Task: estimate the CCSD(T)//ωB97X-D3(BJ) result for electron attachment to an isolated SbO2(OH) molecule with dissociation into neutral SbO2 and the OH⁻ anion (remark: not checked against measurements).
Answer: thermochemical threshold energy at 0 K 1.25 eV

Task: estimate the PBE0-D3(BJ) result for the gas-phase reaction Mo2O2F8 → 2 MoOF4 (remark: not checked against measurements).
Answer: dissociation enthalpy at 298 K 42.2 kJ/mol and reaction entropy at 298 K and 1 bar 169 J/(mol K)